Relaxed structures from a DFT study of interstitial Fe in GaAlSb2 (P-4m2)

They can include metastable forms and reference structures, such as a clean host or a free molecule. Learned potentials proposed many of the starting structures, and made any amorphous part.

A periodic cell (Al12FeGa12Sb24, charge +2, atomic moments summing to 3.5 μB), relaxed in r2SCAN+rVV10 with forces of up to 0.11 eV/Å left:
49
Lattice="-4.3383 -8.6766 -6.1288 4.3383 -8.6766 6.1288 -8.6766 4.3383 6.1288" pbc="T T T"
Al -6.418 -6.51 -3.191
Al -2.173 -10.829 -3.068
Sb -2.143 -12.997 -1.534
Sb -2.138 -8.668 -1.526
Sb -6.49 -8.64 -1.528
Sb -6.476 -4.361 -1.538
Sb -2.148 -4.322 -1.542
Fe -8.417 -6.456 -1.321
Ga -4.313 -12.971 -0.019
Ga -4.297 -8.635 0.006
Ga -4.293 -4.363 0.012
Ga -8.687 -4.25 0.025
Ga -0.021 -4.317 0.027
Sb 0.093 -15.166 1.467
Sb -4.317 -10.819 1.496
Sb 0.032 -10.836 1.528
Sb -4.282 -6.5 1.538
Sb 0.033 -6.495 1.513
Sb -4.322 -2.168 1.496
Sb 0.007 -2.147 1.53
Sb -8.636 -6.484 1.556
Sb -8.638 -2.115 1.551
Al -2.158 -10.834 3.033
Al -2.177 -2.161 3.046
Al -6.451 -10.793 3.052
Al -6.433 -6.482 3.074
Al -2.115 -6.496 3.066
Al -10.814 -2.168 3.081
Al -6.451 -2.173 3.067
Sb -6.503 -12.98 4.591
Sb -6.478 -8.65 4.61
Sb -2.14 -8.674 4.596
Sb 2.193 -8.656 4.583
Sb -6.49 -4.324 4.617
Sb -2.146 -4.321 4.601
Sb -6.521 0.018 4.605
Ga 0.027 -8.69 6.109
Ga -8.656 -8.629 6.107
Ga -4.302 -8.64 6.113
Ga -8.658 -4.33 6.139
Ga -4.31 -4.337 6.114
Ga -8.68 4.327 6.119
Ga -4.363 -0.041 6.156
Sb 0.036 -6.495 7.615
Sb -4.293 -6.488 7.663
Sb -4.306 -2.184 7.677
Al -6.473 -6.491 9.184
Al -2.107 -6.486 9.195
Al -6.495 -2.141 9.191

A periodic cell (Al12FeGa12Sb24, charge +2, atomic moments summing to 3.5 μB), relaxed in r2SCAN+rVV10:
49
Lattice="-4.3383 -8.6766 -6.1288 4.3383 -8.6766 6.1288 -8.6766 4.3383 6.1288" pbc="T T T"
Al -2.175 -10.772 -3.058
Al -6.531 -6.46 -3.035
Al -2.183 -6.445 -3.041
Sb -2.18 -12.956 -1.512
Sb -6.518 -8.634 -1.501
Sb -2.179 -8.619 -1.519
Sb -6.524 -4.298 -1.48
Sb -2.166 -4.31 -1.487
Ga -8.688 -8.639 0.013
Ga -4.333 -8.629 -0.007
Ga -0.021 -8.644 -0.003
Ga -8.722 -4.312 0.032
Ga -4.317 -4.317 0.029
Ga 0.013 -4.318 0.019
Ga -0.045 -0.015 0.014
Sb -0.025 -15.183 1.537
Fe -2.209 -12.7 1.479
Sb -4.343 -10.811 1.537
Sb -0.025 -10.841 1.526
Sb -8.682 -6.483 1.537
Sb 0.009 -6.484 1.546
Sb -0.012 -2.164 1.55
Sb -4.35 -6.488 1.554
Sb -8.695 -2.154 1.551
Sb -4.361 -2.16 1.556
Al -6.527 -10.852 3.096
Al 2.151 -10.84 3.103
Al -6.525 -6.453 3.076
Al -2.163 -6.457 3.062
Al 2.174 -6.49 3.088
Al -6.53 -2.135 3.092
Al -2.18 -2.11 3.073
Al -2.176 -10.752 3.18
Sb -6.541 -12.988 4.645
Sb 2.144 -8.653 4.613
Sb -6.471 -8.639 4.591
Sb -6.523 -4.303 4.628
Sb -2.224 -4.281 4.615
Sb -6.508 0.03 4.619
Sb -2.187 -8.573 4.668
Ga -8.62 -8.714 6.094
Ga -0.071 -4.361 6.116
Ga -4.358 -8.658 6.189
Ga 0.007 -8.682 6.154
Ga -4.375 -4.31 6.17
Sb -4.365 -6.474 7.678
Sb -0.032 -6.5 7.686
Sb -4.338 -2.124 7.67
Al -2.212 -6.467 9.24

A periodic cell (Al12FeGa12Sb24, charge +1, atomic moments summing to 2.9 μB), relaxed in r2SCAN+rVV10:
49
Lattice="-4.3383 -8.6766 -6.1288 4.3383 -8.6766 6.1288 -8.6766 4.3383 6.1288" pbc="T T T"
Al -2.178 -10.833 -3.065
Al -6.528 -6.466 -3.085
Sb -6.508 -8.64 -1.553
Sb -2.162 -13.006 -1.548
Sb -2.151 -8.66 -1.549
Sb -6.551 -4.291 -1.529
Sb -2.163 -4.33 -1.547
Ga -0.003 -17.329 0.005
Ga -0.012 -13.021 0
Ga -4.334 -8.63 -0.04
Ga -4.337 -4.293 -0.024
Ga -8.699 -4.474 0.072
Sb -0.005 -15.17 1.521
Sb -4.322 -10.828 1.458
Sb 0.028 -10.845 1.497
Sb -4.33 -6.473 1.478
Sb 0.023 -6.5 1.502
Sb -8.664 -2.222 1.498
Sb -4.319 -2.153 1.512
Sb 0.02 -2.162 1.491
Sb -8.664 -6.611 1.557
Al -6.463 -10.82 3.039
Al -2.153 -10.779 3.009
Al -6.463 -6.483 3.048
Al -2.162 -6.449 3.012
Al -10.849 -2.154 3.045
Al -6.483 -2.158 3.047
Al -2.142 -2.13 3.042
Sb -6.489 -13.005 4.602
Fe -4.262 -10.917 4.637
Sb -6.519 -8.657 4.583
Sb 2.194 -8.668 4.572
Sb -2.118 -8.623 4.558
Sb -6.501 -4.329 4.588
Sb -2.161 -4.304 4.572
Sb -6.499 0.005 4.591
Ga -4.312 -8.688 6.08
Ga 0.038 -8.683 6.12
Ga -4.324 -4.376 6.102
Ga 0.004 -4.356 6.095
Ga -8.67 -4.326 6.114
Ga -4.324 -0.067 6.111
Ga -8.67 0.002 6.114
Sb -4.323 -6.545 7.631
Sb 0.005 -6.506 7.618
Sb -4.313 -2.224 7.646
Al -6.491 -6.509 9.181
Al -2.144 -6.51 9.173
Al -6.49 -2.159 9.176

A periodic cell (Al12FeGa12Sb24, charge +1, atomic moments summing to 2.9 μB), relaxed in r2SCAN+rVV10:
49
Lattice="-4.3383 -8.6766 -6.1288 4.3383 -8.6766 6.1288 -8.6766 4.3383 6.1288" pbc="T T T"
Al -6.522 -6.501 -3.07
Sb -2.228 -13.009 -1.59
Sb -6.503 -8.678 -1.559
Sb -2.174 -8.666 -1.568
Sb -6.519 -4.341 -1.542
Sb -2.176 -4.338 -1.543
Ga -0.123 -13.017 -0.037
Ga -8.657 -8.671 -0.016
Ga -4.339 -8.665 -0.032
Ga -8.691 -4.365 -0.023
Ga -4.364 -4.348 -0.015
Sb -0.026 -15.198 1.475
Sb -4.334 -10.83 1.492
Sb -0.012 -10.833 1.479
Sb -8.664 -6.515 1.512
Sb -4.345 -6.515 1.502
Sb -0.002 -6.507 1.493
Sb -8.665 -2.178 1.488
Sb -4.34 -2.173 1.488
Sb -0.009 -2.175 1.491
Al -2.179 -10.871 3.043
Al -10.848 -6.488 3.02
Al -2.174 -6.482 3.028
Al -10.855 -2.152 3.027
Al -2.176 -2.166 3.037
Al -6.495 -2.143 3.047
Al -6.491 -10.856 3.059
Al -6.501 -6.49 3.065
Sb -2.125 -8.673 4.533
Sb -6.501 -13.032 4.568
Sb -6.515 -8.678 4.608
Sb 2.167 -8.684 4.552
Sb -6.508 -4.314 4.571
Sb -2.176 -4.33 4.574
Sb -6.49 0.004 4.59
Ga -4.234 -8.671 6.087
Ga 0.016 -8.684 6.107
Ga -8.675 -4.314 6.079
Ga -4.344 -4.302 6.09
Ga -0.027 -4.331 6.119
Ga -8.656 -0.002 6.105
Fe -6.501 -8.676 7.411
Sb -4.315 -6.488 7.606
Sb 0.009 -6.511 7.613
Sb -4.318 -2.156 7.637
Al -6.502 -2.178 9.149
Al -6.5 -6.528 9.152
Al -2.149 -6.528 9.174
Ga -4.336 -4.366 12.203

A periodic cell (Al12FeGa12Sb24, charge +1, atomic moments summing to 4.1 μB), relaxed in r2SCAN+rVV10 with forces of up to 0.13 eV/Å left:
49
Lattice="-4.3383 -8.6766 -6.1288 4.3383 -8.6766 6.1288 -8.6766 4.3383 6.1288" pbc="T T T"
Al -6.516 -6.496 -3.072
Al -2.205 -6.554 -3.023
Sb -2.201 -13.037 -1.584
Sb -6.503 -8.676 -1.556
Sb -2.191 -8.739 -1.524
Sb -2.199 -4.354 -1.509
Sb -6.505 -4.333 -1.541
Ga -0.039 -12.977 -0.045
Ga -4.364 -8.679 -0.001
Ga -8.662 -8.648 -0.022
Ga -8.693 -4.328 -0.048
Ga -4.369 -4.346 0.022
Sb -0.011 -15.192 1.477
Sb -4.339 -10.847 1.502
Sb -0.01 -10.811 1.474
Sb -8.681 -6.482 1.503
Sb -4.352 -6.524 1.518
Sb 0.007 -6.478 1.481
Sb -4.361 -2.155 1.498
Sb -8.712 -2.134 1.482
Sb -0.024 -2.144 1.481
Al -6.508 -10.864 3.035
Al -2.172 -10.871 3.032
Al -10.864 -6.525 3.013
Al -2.16 -6.482 3.013
Al -2.183 -2.162 3.031
Al -6.525 -2.14 3.044
Al -6.516 -6.493 3.052
Sb -2.084 -8.675 4.508
Sb 2.164 -8.712 4.542
Sb -6.519 -13.03 4.555
Sb -6.49 -8.683 4.582
Sb -6.514 -4.317 4.564
Sb -2.151 -4.329 4.559
Sb -6.495 0.014 4.582
Ga -4.227 -8.61 6.034
Ga 0.028 -8.678 6.103
Ga -8.672 -4.289 6.084
Ga -4.328 -4.285 6.071
Ga -0.002 -4.333 6.109
Ga -8.659 0.02 6.096
Fe -6.454 -8.814 7.573
Sb -4.323 -6.462 7.594
Sb 0.015 -6.511 7.61
Sb -4.336 -2.14 7.622
Al -6.504 -6.582 9.131
Al -2.15 -6.523 9.154
Al -6.507 -2.199 9.155
Ga -4.348 -4.343 12.19

A periodic cell (Al12FeGa12Sb24, atomic moments summing to 2.2 μB), relaxed in r2SCAN+rVV10 with forces of up to 0.15 eV/Å left:
49
Lattice="-4.3383 -8.6766 -6.1288 4.3383 -8.6766 6.1288 -8.6766 4.3383 6.1288" pbc="T T T"
Ga -4.318 -8.681 -6.102
Al -6.51 -6.526 -3.052
Al -2.172 -10.835 -3.024
Al -2.18 -6.509 -3.016
Sb -2.157 -13.014 -1.504
Sb -6.514 -8.693 -1.53
Sb -2.186 -8.674 -1.491
Sb -6.523 -4.338 -1.545
Sb -2.194 -4.34 -1.474
Ga -4.325 -13.019 0.023
Ga 0.009 -13.017 0.033
Ga -4.37 -8.69 0.015
Ga -0.002 -8.68 0.004
Ga 0.005 -4.356 0.025
Ga -4.38 -4.342 0.033
Ga -8.645 -4.326 0.052
Sb 0.005 -15.191 1.547
Sb -4.346 -10.852 1.541
Sb -0.001 -10.838 1.54
Sb -8.678 -6.521 1.549
Sb -4.365 -6.528 1.55
Sb -0.004 -6.521 1.545
Fe -6.52 -4.354 1.519
Sb -4.338 -2.154 1.529
Sb 0.008 -2.18 1.537
Sb -8.694 -2.136 1.546
Al -6.508 -2.213 3.043
Al -6.506 -10.854 3.099
Al -2.172 -10.828 3.078
Al 2.157 -10.846 3.102
Al -6.517 -6.501 3.079
Al -2.182 -6.491 3.079
Al 2.169 -6.505 3.086
Al -2.167 -2.194 3.083
Sb -6.477 -13.03 4.642
Sb -6.514 -8.669 4.617
Sb -2.175 -8.663 4.604
Sb 2.187 -8.671 4.627
Sb -6.5 -4.345 4.61
Sb -2.163 -4.344 4.631
Sb -6.515 -0.046 4.607
Ga -4.333 -8.651 6.135
Ga -0.004 -8.669 6.119
Ga -4.338 -0.006 6.132
Ga -4.325 -4.342 6.16
Sb -4.338 -6.508 7.692
Sb -0.004 -6.517 7.662
Sb -4.335 -2.167 7.674
Al -2.159 -6.529 9.228

A periodic cell (Al12FeGa12Sb24, atomic moments summing to 3.3 μB), relaxed in r2SCAN+rVV10:
49
Lattice="-4.3383 -8.6766 -6.1288 4.3383 -8.6766 6.1288 -8.6766 4.3383 6.1288" pbc="T T T"
Al -2.2 -10.85 -3.014
Al -6.509 -6.517 -3.034
Al -2.173 -6.542 -3.046
Sb -2.072 -4.336 -1.581
Sb -2.181 -13.021 -1.488
Sb -6.52 -8.693 -1.519
Sb -2.172 -8.683 -1.486
Sb -6.468 -4.347 -1.481
Ga -4.342 -13.009 0.045
Ga -0.004 -13.023 0.029
Ga -4.359 -8.675 0.025
Ga -12.994 -4.342 0.027
Ga -4.195 -4.314 -0.048
Ga -0.022 -8.684 0.079
Ga -8.69 -4.361 0.063
Fe -6.477 -4.37 1.448
Sb -0.006 -15.187 1.548
Sb -8.727 -6.571 1.543
Sb -4.373 -6.472 1.523
Sb -4.349 -2.169 1.518
Sb -0.008 -2.179 1.538
Sb -8.702 -2.143 1.521
Sb -0.019 -10.872 1.568
Sb -4.345 -10.841 1.557
Sb -0.027 -6.496 1.56
Al -6.515 -10.848 3.096
Al -2.182 -10.845 3.113
Al -6.56 -6.474 3.091
Al -2.203 -6.483 3.09
Al 2.155 -6.503 3.092
Al -6.539 -2.249 3.065
Al -2.18 -2.184 3.077
Sb -6.496 -13.028 4.613
Sb -6.52 -8.672 4.61
Sb -2.174 -8.658 4.617
Sb 2.191 -8.676 4.618
Sb -2.166 -4.33 4.628
Sb -6.505 -0.04 4.593
Sb -6.53 -4.35 4.685
Ga -4.347 -8.651 6.127
Ga 0.011 -8.656 6.141
Ga -4.348 -0.037 6.126
Ga -4.317 -4.324 6.167
Ga -8.644 -0.008 6.152
Sb -4.323 -6.498 7.654
Sb -0.005 -6.503 7.684
Sb -4.348 -2.164 7.684
Al -6.492 -6.482 9.184
Al -2.175 -6.529 9.224

A periodic cell (Al12FeGa12Sb24, charge -1, atomic moments summing to 1.9 μB), relaxed in r2SCAN+rVV10 with forces of up to 0.15 eV/Å left:
49
Lattice="-4.3383 -8.6766 -6.1288 4.3383 -8.6766 6.1288 -8.6766 4.3383 6.1288" pbc="T T T"
Ga -4.315 -8.691 -6.08
Al -6.516 -6.514 -3.046
Sb -2.184 -12.965 -1.561
Sb -6.471 -8.681 -1.517
Sb -2.164 -8.671 -1.503
Sb -2.187 -4.385 -1.544
Sb -6.52 -4.34 -1.509
Ga -4.329 -13.012 0.005
Ga -0.022 -12.985 -0.026
Ga -0.009 -8.666 0.049
Ga -8.686 -4.337 0.02
Ga -4.334 -4.336 0.016
Ga -4.306 -8.674 0.053
Fe -10.818 -4.342 1.365
Sb -0.036 -15.135 1.508
Sb -4.347 -10.86 1.541
Sb 0.01 -10.852 1.53
Sb -8.652 -6.565 1.505
Sb 0.018 -6.485 1.54
Sb -4.333 -2.17 1.534
Sb -0.029 -2.236 1.519
Sb -8.665 -2.117 1.52
Sb -4.343 -6.491 1.551
Al -10.842 -6.431 2.998
Al -10.862 -2.234 3.007
Al -2.164 -10.853 3.069
Al 2.173 -10.871 3.09
Al -6.519 -10.847 3.063
Al -6.516 -6.497 3.086
Al -2.154 -6.494 3.07
Al 2.179 -6.499 3.099
Al -6.508 -2.183 3.073
Al -2.167 -2.171 3.088
Sb -6.513 -13.025 4.546
Sb -6.514 -8.68 4.596
Sb -2.14 -8.673 4.589
Sb 2.211 -8.689 4.611
Sb -6.527 -4.338 4.622
Sb -2.178 -4.339 4.624
Sb -6.506 -0.003 4.587
Ga -4.327 -8.666 6.104
Ga 0.029 -8.68 6.131
Ga -8.686 -0.025 6.103
Ga -4.329 -0.033 6.105
Ga -4.352 -4.347 6.15
Sb -4.354 -6.52 7.641
Sb 0.002 -6.509 7.649
Sb -4.349 -2.182 7.648
Al -2.174 -6.52 9.173

A periodic cell (Al12FeGa12Sb24, charge -1, atomic moments summing to 2.7 μB), relaxed in r2SCAN+rVV10 with forces of up to 0.18 eV/Å left:
49
Lattice="-4.3383 -8.6766 -6.1288 4.3383 -8.6766 6.1288 -8.6766 4.3383 6.1288" pbc="T T T"
Al -6.508 -6.51 -3.044
Sb -2.193 -12.975 -1.564
Sb -2.192 -4.389 -1.554
Sb -6.481 -8.681 -1.52
Sb -2.159 -8.676 -1.514
Sb -6.526 -4.337 -1.509
Ga -0.021 -12.997 -0.03
Ga -4.31 -8.692 0.035
Ga -8.694 -4.324 0.031
Ga -4.342 -4.343 0.003
Ga -12.954 -4.344 0.058
Fe -10.812 -4.335 1.424
Sb -0.02 -15.147 1.512
Sb -4.353 -10.869 1.539
Sb 0.003 -10.853 1.52
Sb -8.694 -6.531 1.515
Sb -4.354 -6.501 1.534
Sb 0.012 -6.496 1.522
Sb -4.339 -2.182 1.528
Sb -0.023 -2.22 1.513
Sb -8.693 -2.122 1.518
Al -10.862 -6.441 3.021
Al -10.864 -2.238 3.022
Al 2.161 -10.863 3.087
Al -6.517 -10.842 3.072
Al -2.167 -10.849 3.066
Al -6.527 -6.495 3.07
Al -2.162 -6.499 3.056
Al 2.171 -6.506 3.088
Al -6.52 -2.183 3.062
Al -2.17 -2.174 3.083
Sb -6.503 -13.016 4.576
Sb -6.511 -8.668 4.596
Sb -2.123 -8.67 4.589
Sb 2.229 -8.686 4.616
Sb -6.499 -4.338 4.612
Sb -2.173 -4.344 4.617
Sb -6.511 -0.009 4.584
Ga -4.314 -8.656 6.1
Ga 0.05 -8.685 6.135
Ga 0.006 -4.351 6.138
Ga -8.659 -4.336 6.149
Ga -8.691 -0.022 6.097
Ga -4.333 -0.011 6.11
Ga -4.335 -4.344 6.156
Sb -4.352 -6.515 7.657
Sb 0.001 -6.517 7.66
Sb -4.346 -2.169 7.652
Al -2.172 -6.514 9.19

A periodic cell (Al12FeGa12Sb24, charge +1, atomic moments summing to 2.9 μB), relaxed in r2SCAN+rVV10:
49
Lattice="-4.3383 -8.6766 -6.1288 4.3383 -8.6766 6.1288 -8.6766 4.3383 6.1288" pbc="T T T"
Ga -4.343 -8.677 -6.089
Al -2.201 -10.838 -3.016
Al -6.501 -6.529 -3.037
Al -2.183 -6.538 -3.04
Sb -2.106 -4.339 -1.554
Sb -2.162 -13.019 -1.511
Sb -6.519 -8.698 -1.519
Sb -2.198 -8.677 -1.487
Sb -6.49 -4.343 -1.505
Ga -4.245 -4.327 -0.05
Ga -4.316 -13.015 0.029
Ga -0.003 -13.011 0.02
Ga -4.376 -8.679 0.028
Ga -0.039 -8.685 0.035
Ga -8.71 -4.341 0.036
Sb 0.001 -15.176 1.539
Sb -0.005 -10.855 1.548
Sb -4.338 -10.847 1.547
Sb -4.372 -6.479 1.533
Sb -0.013 -6.514 1.542
Fe -6.504 -4.361 1.478
Sb -4.341 -2.182 1.518
Sb -0.006 -2.18 1.536
Sb -8.687 -2.143 1.539
Sb -8.708 -6.537 1.551
Al -6.505 -10.856 3.082
Al -2.173 -10.829 3.095
Al 2.17 -10.824 3.073
Al -6.552 -6.524 3.12
Al -2.184 -6.482 3.084
Al 2.155 -6.514 3.092
Al -6.521 -2.191 3.093
Al -2.171 -2.198 3.088
Sb -6.516 -13.025 4.623
Sb -6.502 -8.697 4.629
Sb -2.175 -8.657 4.609
Sb 2.17 -8.68 4.632
Sb -6.519 -4.349 4.649
Sb -2.151 -4.341 4.635
Sb -6.496 -0.014 4.616
Ga -0.012 -8.658 6.138
Ga -4.324 -8.646 6.137
Ga -4.332 -0.033 6.142
Ga -4.311 -4.337 6.153
Ga -8.655 -0.013 6.157
Sb -4.329 -6.5 7.676
Sb 0.01 -6.505 7.678
Sb -4.347 -2.183 7.684
Al -2.158 -6.519 9.214

A periodic cell (Al12FeGa12Sb24, charge +3, atomic moments summing to 4.1 μB), relaxed in r2SCAN+rVV10:
49
Lattice="-4.3383 -8.6766 -6.1288 4.3383 -8.6766 6.1288 -8.6766 4.3383 6.1288" pbc="T T T"
Al -2.195 -10.844 -3.088
Al -6.508 -6.577 -3.149
Al -2.268 -6.506 -3.022
Sb -6.528 -4.346 -1.557
Sb -2.153 -4.309 -1.551
Sb -2.183 -13.001 -1.548
Sb -6.537 -8.66 -1.515
Sb -2.168 -8.689 -1.544
Ga -4.33 -13.003 -0.027
Ga -4.337 -8.681 -0.038
Ga -8.751 -4.397 -0.017
Ga -4.304 -4.392 -0.036
Ga -0.008 -4.352 -0.005
Sb -0.002 -15.155 1.47
Sb -4.369 -10.838 1.497
Sb 0.004 -10.837 1.492
Sb -8.695 -6.526 1.522
Sb -4.376 -6.529 1.504
Sb 0.009 -6.521 1.503
Sb -8.725 -2.165 1.519
Sb -4.317 -2.162 1.501
Sb -0.014 -2.17 1.491
Al -6.527 -10.835 3.03
Al -2.177 -10.829 2.973
Al -2.179 -6.409 2.968
Al -6.528 -6.495 3.052
Al -6.514 -2.164 3.083
Al -2.103 -2.167 3.103
Sb -6.55 -12.988 4.578
Sb -6.532 -8.676 4.565
Sb 2.176 -8.671 4.562
Sb -2.18 -8.633 4.568
Sb -6.519 -4.341 4.586
Sb -2.193 -4.343 4.624
Sb -6.526 0.012 4.591
Fe -2.202 -10.822 6.114
Ga 4.309 -8.677 6.117
Ga -8.695 -8.648 6.087
Ga -4.401 -8.617 6.105
Ga 0.045 -8.613 6.097
Ga -8.687 -4.331 6.101
Ga -4.367 -4.318 6.119
Ga -4.37 -0.011 6.118
Sb -4.34 -6.485 7.646
Sb -4.358 -2.166 7.641
Sb -0.034 -6.48 7.65
Al -6.521 -6.495 9.157
Al -2.189 -6.498 9.197
Al -6.514 -2.147 9.18

A periodic cell (Al12FeGa12Sb24, charge +2, atomic moments summing to 3.6 μB), relaxed in r2SCAN+rVV10 with forces of up to 0.10 eV/Å left:
49
Lattice="-4.3383 -8.6766 -6.1288 4.3383 -8.6766 6.1288 -8.6766 4.3383 6.1288" pbc="T T T"
Al -6.482 -6.498 -3.067
Al -2.197 -6.523 -3.052
Sb -2.154 -13.01 -1.515
Sb -6.522 -8.666 -1.521
Sb -2.162 -8.683 -1.51
Sb -6.51 -4.303 -1.504
Sb -2.154 -4.348 -1.507
Ga -4.34 -8.683 -0.028
Ga 0.006 -8.648 0.009
Ga -12.98 -4.368 0.032
Ga -8.698 -4.321 0.037
Ga -4.313 -4.417 0.058
Sb 0.003 -15.197 1.518
Sb -4.402 -10.853 1.503
Sb -0.014 -10.847 1.521
Sb -8.668 -6.512 1.516
Sb 0.005 -6.495 1.527
Sb -4.343 -6.562 1.577
Sb -8.699 -2.173 1.557
Sb -4.351 -2.178 1.569
Sb 0.021 -2.176 1.552
Al -2.23 -10.832 2.988
Al -6.536 -10.842 3.087
Al 2.153 -10.846 3.08
Al -10.82 -6.505 3.076
Al -6.535 -6.497 3.084
Al -2.136 -6.505 3.071
Al 2.166 -6.486 3.06
Al -6.547 -2.172 3.093
Al -2.139 -2.171 3.079
Sb -6.499 -13.017 4.604
Sb -6.497 -8.672 4.611
Sb -2.167 -8.698 4.629
Sb 2.203 -8.665 4.609
Sb -6.503 -4.341 4.623
Sb -2.192 -4.348 4.621
Sb -6.503 -0.001 4.616
Fe -0.081 -10.888 4.769
Ga -8.664 -8.7 6.135
Ga 0.001 -4.346 6.096
Ga -4.34 -0.01 6.14
Ga -4.358 -8.703 6.164
Ga 0.042 -8.627 6.167
Ga -4.352 -4.339 6.153
Ga -8.651 0.017 6.158
Sb -4.351 -6.518 7.661
Sb -0.012 -6.477 7.688
Sb -4.344 -2.172 7.661
Al -2.198 -6.518 9.212

A periodic cell (Al12FeGa12Sb24, charge +2, atomic moments summing to 3.5 μB), relaxed in r2SCAN+rVV10 with forces of up to 0.11 eV/Å left:
49
Lattice="-4.3383 -8.6766 -6.1288 4.3383 -8.6766 6.1288 -8.6766 4.3383 6.1288" pbc="T T T"
Al -2.265 -10.83 -3.185
Al -6.57 -6.487 -3.059
Sb -2.22 -12.98 -1.517
Sb -6.529 -8.659 -1.529
Sb -2.201 -8.698 -1.512
Sb -6.539 -4.331 -1.525
Sb -2.229 -4.349 -1.527
Ga 0.005 -13.098 0.039
Ga -4.389 -8.687 0.026
Ga -8.709 -4.299 -0.014
Ga -4.388 -4.334 0.006
Sb -4.402 -10.836 1.545
Sb -8.72 -6.496 1.495
Sb -4.386 -6.505 1.52
Sb -0.055 -6.465 1.547
Sb -8.704 -2.152 1.509
Sb -4.376 -2.165 1.512
Sb -0.111 -2.177 1.486
Sb -0.047 -15.242 1.555
Sb -0.053 -10.852 1.558
Al -10.849 -2.168 3.046
Al -6.542 -2.135 3.041
Al -6.573 -10.848 3.069
Al -2.249 -10.835 3.082
Al -6.566 -6.498 3.065
Al -2.238 -6.513 3.075
Al -2.237 -2.153 3.079
Sb -6.542 -13.009 4.604
Sb -6.526 -8.67 4.605
Sb -2.204 -8.668 4.61
Sb 2.108 -8.664 4.589
Sb -6.503 -4.316 4.584
Sb -2.192 -4.33 4.59
Sb -6.525 0.015 4.595
Fe -8.994 -6.529 4.831
Ga -0.04 -8.674 6.135
Ga 4.29 -8.686 6.08
Ga -4.353 -8.65 6.146
Ga -4.339 -4.352 6.138
Ga -8.71 -0.007 6.074
Ga -4.362 -0.016 6.116
Ga -8.64 -4.27 6.154
Ga -0.059 -4.31 6.156
Sb -0.029 -6.5 7.635
Sb -4.368 -2.173 7.63
Sb -4.353 -6.498 7.659
Al -6.51 -6.51 9.187
Al -2.184 -6.491 9.191
Al -6.517 -2.158 9.169

A periodic cell (Al12FeGa12Sb24, charge +1, atomic moments summing to 2.9 μB), relaxed in r2SCAN+rVV10 with forces of up to 0.17 eV/Å left:
49
Lattice="-4.3383 -8.6766 -6.1288 4.3383 -8.6766 6.1288 -8.6766 4.3383 6.1288" pbc="T T T"
Al -6.527 -6.527 -3.065
Sb -2.162 -13.054 -1.536
Sb -6.499 -8.694 -1.531
Sb -2.149 -8.713 -1.525
Sb -6.505 -4.352 -1.545
Sb -2.16 -4.401 -1.512
Ga -4.314 -13.038 0.013
Ga -4.327 -8.689 -0.005
Ga -12.991 -4.348 0.009
Ga -8.661 -4.339 -0.007
Ga -4.347 -4.347 -0.011
Sb -0.012 -15.201 1.529
Sb -4.342 -10.858 1.506
Sb -0.03 -10.884 1.531
Sb -8.673 -6.509 1.509
Sb -4.334 -6.516 1.502
Sb 0 -6.505 1.516
Sb -8.688 -2.169 1.509
Sb -4.337 -2.185 1.511
Sb 0.012 -2.179 1.526
Al -6.503 -6.536 3.042
Al -2.168 -2.166 3.047
Al -6.515 -2.148 3.041
Al -6.505 -10.877 3.058
Al 2.105 -10.91 3.122
Al -2.206 -10.842 3.089
Al 2.166 -6.556 3.068
Al -10.829 -6.541 3.062
Al -2.182 -6.544 3.055
Al -10.847 -2.212 3.056
Sb -6.5 -13.019 4.607
Sb -6.526 -8.696 4.572
Sb -2.204 -8.678 4.615
Sb 2.162 -8.714 4.628
Sb -2.104 -4.354 4.557
Sb -6.499 -4.342 4.558
Sb -6.518 0.01 4.573
Ga -4.272 -4.292 6.022
Ga -8.672 -8.713 6.115
Ga -4.39 -8.673 6.122
Ga -0.043 -8.69 6.134
Ga -8.658 -4.353 6.143
Ga -8.654 0.009 6.123
Ga -4.349 0.018 6.095
Sb -4.39 -6.465 7.629
Sb -0.021 -6.526 7.649
Sb -4.336 -2.173 7.621
Fe -6.382 -4.467 7.672
Al -2.199 -6.483 9.185

A periodic cell (Al12FeGa12Sb24, charge +1, atomic moments summing to 2.9 μB), relaxed in r2SCAN+rVV10 with forces of up to 0.23 eV/Å left:
49
Lattice="-4.3383 -8.6766 -6.1288 4.3383 -8.6766 6.1288 -8.6766 4.3383 6.1288" pbc="T T T"
Al -6.476 -6.478 -3.09
Sb -2.14 -13.011 -1.555
Sb -6.456 -8.65 -1.568
Sb -6.446 -4.31 -1.567
Sb -2.138 -4.335 -1.559
Sb -2.121 -8.667 -1.55
Ga -4.319 -12.981 -0.01
Ga -8.618 -8.678 -0.036
Ga -4.314 -8.673 -0.013
Ga -8.618 -4.271 -0.049
Ga -4.297 -4.315 -0.019
Sb -8.642 -6.471 1.449
Sb 0.043 -15.204 1.512
Sb -4.303 -10.824 1.503
Sb 0.048 -10.829 1.46
Sb -4.295 -6.491 1.492
Sb 0.037 -6.455 1.509
Sb 0.036 -2.159 1.483
Sb -8.625 -2.125 1.478
Sb -4.288 -2.146 1.491
Al -6.48 -10.827 3.028
Al -2.129 -10.826 3.023
Al -10.807 -6.505 3.003
Al -6.479 -6.47 3.03
Al -2.138 -6.488 3.044
Al -10.775 -2.153 3.026
Al -6.462 -2.125 3.017
Al -2.127 -2.144 3.037
Fe -8.661 -6.523 4.502
Sb -6.458 -12.986 4.571
Sb -6.469 -8.656 4.574
Sb -2.12 -8.659 4.559
Sb 2.208 -8.675 4.562
Sb -6.453 -4.296 4.572
Sb -2.124 -4.313 4.561
Sb -6.448 0.033 4.568
Ga -8.632 -13.011 6.083
Ga -8.641 -8.729 6.118
Ga 0.042 -8.662 6.094
Ga -4.278 -8.631 6.096
Ga -8.624 -4.257 6.12
Ga -4.271 -4.334 6.112
Ga -8.629 0.025 6.072
Sb -4.278 -6.487 7.626
Sb 0.054 -6.49 7.604
Sb -4.291 -2.159 7.609
Al -6.45 -6.507 9.151
Al -2.103 -6.476 9.163
Al -6.445 -2.172 9.155
